Calculations on orthorhombic PtPd₂GaAl₂ [Cmmm] with DFT-PBE yield a mass density of 9.951 g/cm^3, a nearest-neighbor distance averaged over all atoms of 2.650 angstrom, a cell parameter a of 4.371 angstrom, a b-axis length of 13.08 angstrom, a lattice parameter c of 3.104 angstrom and an average Pd-site bond length (14 nearest neighbors) of 2.851 angstrom. Experimentally, GaSb (F-43m) has a density of 5.6137 g/cm³ (single crystal, 298 K). With DFT-PBEsol, we obtain for cubic gallium antimonide [Pm-3m] a mass density of 7.165 g/cm^3, a nearest-neighbor distance averaged over all atoms of 3.066 angstrom, a cell parameter a of 3.540 angstrom and an average Ga-site bond length (8 nearest neighbors) of 3.066 angstrom. Calculations on tetragonal CdSn₃O₄ [P4mm] with rev-vdW-DF2 yield a mass density of 6.127 g/cm^3, a nearest-neighbor distance averaged over all atoms of 2.230 angstrom, a cell parameter a of 3.920 angstrom, a lattice parameter c of 9.394 angstrom and an average Cd-site bond length (4 nearest neighbors) of 2.206 angstrom. In the lab, SnO (tetragonal, PbO (red) type, P4/nmm) shows a density of 6.4 g/cm³ (X-ray). With rVV10, we obtain for orthorhombic tin monoxide [Pmn2₁] a mass density of 5.674 g/cm^3, a nearest-neighbor distance averaged over all atoms of 2.167 angstrom, a cell parameter a of 3.410 angstrom, a b-axis length of 5.888 angstrom, a lattice parameter c of 3.928 angstrom and a d_min(Sn–any atom) of 2.167 angstrom. Measurements on unstrained KNiF3 (cubic perovskite, Pm-3m) find a density of 3.986 g/cm³ (298 K, X-ray density). With DFT-PBE, we obtain for cubic perovskite KNiF3 [Pm-3m] (+0.75% biaxial strain in the (001) plane) (remark: not the ground state) a mass density of 3.774 g/cm^3, a nearest-neighbor distance averaged over all atoms of 2.207 angstrom, a minimum first-shell coordination distance d_min of Ni of 2.025 angstrom, a longest Ni–X distance (X = first-shell neighbor) of 2.050 angstrom and a (001) out-of-plane strain of -0.464 %. With DFT-PBE, we obtain for tetragonal LaLuAl₂O₆ [P4/mmm] a mass density of 7.334 g/cm^3, a nearest-neighbor distance averaged over all atoms of 2.012 angstrom, a cell parameter a of 3.745 angstrom, a lattice parameter c of 7.487 angstrom and an average Lu-site bond length (12 nearest neighbors) of 2.614 angstrom. Calculations on trigonal Pt₂SSe₂Te [P3m1] with PBE+D3(BJ) yield a mass density of 9.643 g/cm^3, a nearest-neighbor distance averaged over all atoms of 2.566 angstrom, a cell parameter a of 3.587 angstrom, a lattice parameter c of 10.94 angstrom and an average Pt-site bond length (6 nearest neighbors) of 2.579 angstrom. With DFT-PBE, we obtain for trigonal ordered In₀.₅Al₀.₅P [P3m1] a mass density of 3.601 g/cm^3, a nearest-neighbor distance averaged over all atoms of 2.432 angstrom, a cell parameter a of 4.038 angstrom, a lattice parameter c of 6.654 angstrom and an average In-site bond length (4 nearest neighbors) of 2.539 angstrom. Calculations on CdPbH3F3 [Pmmm] with DFT-PBEsol yield a mass density of 4.412 g/cm^3, a nearest-neighbor distance averaged over all atoms of 2.019 angstrom, a cell parameter a of 3.759 angstrom, a b-axis length of 4.291 angstrom, a lattice parameter c of 8.860 angstrom and an average Pb-site bond length (6 nearest neighbors) of 2.066 angstrom. Calculations on PbAgOF [P4/nmm] with DFT-PBE yield a mass density of 9.066 g/cm^3, a nearest-neighbor distance averaged over all atoms of 2.516 angstrom, a cell parameter a of 3.848 angstrom, a lattice parameter c of 8.660 angstrom and an average Ag-site bond length (4 nearest neighbors) of 2.520 angstrom. With DFT-PBEsol, we obtain for orthorhombic FeCo₂Ni₄Ag [Pmm2] a mass density of 9.529 g/cm^3, a nearest-neighbor distance averaged over all atoms of 2.457 angstrom, a cell parameter a of 3.568 angstrom, a b-axis length of 3.601 angstrom, a lattice parameter c of 7.004 angstrom and an average Ag-site bond length (12 nearest neighbors) of 2.559 angstrom. With r2SCAN+D3(BJ), we obtain for monoclinic ordered InSe₀.₅S₀.₅ [C2/m] a mass density of 5.048 g/cm^3 and a nearest-neighbor distance averaged over all atoms of 2.583 angstrom. Calculations on Cu2NI [C2] with DFT-PBEsol yield a mass density of 5.763 g/cm^3, a nearest-neighbor distance averaged over all atoms of 2.028 angstrom, a cell parameter a of 5.057 angstrom, a b-axis length of 5.061 angstrom, a lattice parameter c of 6.520 angstrom and an angle between the a and c axes of the conventional cell of 112.2 degrees. In the lab, MnNb2O6 (manganocolumbite, Pbcn) shows a density of 5.28 g/cm³. With DFT-PBEsol, we obtain for tetragonal manganese niobate [P4₂/mnm] a mass density of 5.419 g/cm^3, a nearest-neighbor distance averaged over all atoms of 1.995 angstrom, a cell parameter a of 4.733 angstrom, a lattice parameter c of 9.211 angstrom and an average Mn-site bond length (6 nearest neighbors) of 2.105 angstrom. With DFT-PBE, we obtain for cubic MnFePt₆ [Fm-3m] a mass density of 17.67 g/cm^3, a nearest-neighbor distance averaged over all atoms of 2.771 angstrom, a cell parameter a of 7.838 angstrom and an average Pt-site bond length (12 nearest neighbors) of 2.771 angstrom. With DFT-PBEsol, we obtain for orthorhombic Ti₃NiSi₈ [Cmmm] a mass density of 3.866 g/cm^3, a nearest-neighbor distance averaged over all atoms of 2.488 angstrom, a cell parameter a of 6.861 angstrom, a b-axis length of 15.12 angstrom, a lattice parameter c of 3.536 angstrom and an average Ti-site bond length (8 nearest neighbors) of 2.596 angstrom. Calculations on orthorhombic HfZrGe₂O₈ [C222] with DFT-PBE yield a mass density of 5.894 g/cm^3, a nearest-neighbor distance averaged over all atoms of 1.951 angstrom, a cell parameter a of 5.455 angstrom, a b-axis length of 10.28 angstrom, a lattice parameter c of 5.455 angstrom and an average Ge-site bond length (6 nearest neighbors) of 1.949 angstrom. With DFT (LDA), we obtain for trigonal Ni₂Ag₃Cu₁₁ [P3m1] a mass density of 9.912 g/cm^3, a nearest-neighbor distance averaged over all atoms of 2.495 angstrom, a cell parameter a of 2.586 angstrom, a lattice parameter c of 32.97 angstrom and an average Ni-site bond length (12 nearest neighbors) of 2.566 angstrom. Calculations on hexagonal LiLaF₄ [P-6m2] with DFT-PBEsol yield a mass density of 5.083 g/cm^3, a nearest-neighbor distance averaged over all atoms of 2.354 angstrom, a cell parameter a of 4.020 angstrom, a lattice parameter c of 5.178 angstrom and an average Li-site bond length (3 nearest neighbors) of 2.321 angstrom. With DFT-PBEsol, we obtain for Sr3FeN3 [P63/m] (remark: not the ground state) a mass density of 4.648 g/cm^3, a nearest-neighbor distance averaged over all atoms of 2.116 angstrom, a cell parameter a of 7.528 angstrom, a lattice parameter c of 5.251 angstrom and an average Fe-site bond length (3 nearest neighbors) of 1.731 angstrom. With rev-vdW-DF2, we obtain for rhombohedral MoReTe₄ [R3m] a mass density of 8.527 g/cm^3, a nearest-neighbor distance averaged over all atoms of 2.718 angstrom, a cell parameter a of 3.613 angstrom, a lattice parameter c of 40.95 angstrom and an average Te-site bond length (3 nearest neighbors) of 2.718 angstrom. As measured, NbP (β-NbP) has a density of 6.48 g/cm³. Calculations on NbP [P63/mmc] (started as NiAs type) with DFT-PBEsol yield a mass density of 6.634 g/cm^3, a nearest-neighbor distance averaged over all atoms of 2.523 angstrom, a cell parameter a of 3.271 angstrom, a lattice parameter c of 6.691 angstrom and a d_min(Nb–any atom) of 2.523 angstrom. With DFT (LDA), we obtain for tetragonal InScSe₂ [I4/mcm] a mass density of 5.278 g/cm^3, a nearest-neighbor distance averaged over all atoms of 2.745 angstrom, a cell parameter a of 7.676 angstrom, a lattice parameter c of 6.785 angstrom and an average Sc-site bond length (4 nearest neighbors) of 2.561 angstrom. Calculations on monoclinic NaMgHBr₂ [P2/m] with DFT-PBEsol yield a mass density of 3.326 g/cm^3, a nearest-neighbor distance averaged over all atoms of 2.467 angstrom, a cell parameter a of 3.710 angstrom, a b-axis length of 3.762 angstrom, a lattice parameter c of 7.444 angstrom and an angle between the a and c axes of the conventional cell of 90.17 degrees. Calculations on BaTi2HfO6 [P4/mmm] with DFT-PBEsol yield a mass density of 7.250 g/cm^3, a nearest-neighbor distance averaged over all atoms of 2.062 angstrom, a cell parameter a of 3.899 angstrom, a lattice parameter c of 7.647 angstrom and an average Ti-site bond length (6 nearest neighbors) of 1.945 angstrom. Calculations on SrNiMnAs2 [I-4m2] with DFT (r2SCAN) yield a mass density of 5.880 g/cm^3, a nearest-neighbor distance averaged over all atoms of 2.604 angstrom, a cell parameter a of 4.022 angstrom, a lattice parameter c of 12.26 angstrom and an average Ni-site bond length (4 nearest neighbors) of 2.425 angstrom. With DFT-PBE, we obtain for cubic Fe₅Pt₃ [Im-3m] a mass density of 13.01 g/cm^3, a nearest-neighbor distance averaged over all atoms of 2.617 angstrom, a cell parameter a of 6.043 angstrom and an average Pt-site bond length (8 nearest neighbors) of 2.617 angstrom. Calculations on trigonal TaSiCSn [P3m1] with rVV10 yield a mass density of 8.245 g/cm^3, a nearest-neighbor distance averaged over all atoms of 2.247 angstrom, a cell parameter a of 3.175 angstrom, a lattice parameter c of 23.52 angstrom and a mean first-shell distance at the Ta site of 2.954 angstrom. With DFT-PBE, we obtain for monoclinic Al₂RuFeO₆ [C2/m] a mass density of 4.208 g/cm^3, a nearest-neighbor distance averaged over all atoms of 1.872 angstrom, a cell parameter a of 5.824 angstrom, a b-axis length of 5.106 angstrom, a lattice parameter c of 8.161 angstrom and an angle between the a and c axes of the conventional cell of 93.47 degrees. With DFT-PBE, we obtain for monoclinic Sb₄Ga₃BN₈ [Pm] a mass density of 5.161 g/cm^3, a nearest-neighbor distance averaged over all atoms of 1.884 angstrom, a cell parameter a of 8.523 angstrom, a b-axis length of 3.233 angstrom, a lattice parameter c of 9.616 angstrom and an angle between the a and c axes of the conventional cell of 95.91 degrees. With DFT (r2SCAN), we obtain for orthorhombic ordered Ti₀.₂Zr₀.₈N [Immm] a mass density of 6.901 g/cm^3, a nearest-neighbor distance averaged over all atoms of 2.240 angstrom, a cell parameter a of 3.202 angstrom, a b-axis length of 4.536 angstrom, a lattice parameter c of 16.00 angstrom and an average Ti-site bond length (6 nearest neighbors) of 2.228 angstrom. With DFT-PBEsol, we obtain for Co2PtNi5 [P4/mmm] a mass density of 11.39 g/cm^3, a nearest-neighbor distance averaged over all atoms of 2.462 angstrom, a cell parameter a of 3.543 angstrom, a lattice parameter c of 7.041 angstrom and an average Co-site bond length (12 nearest neighbors) of 2.501 angstrom.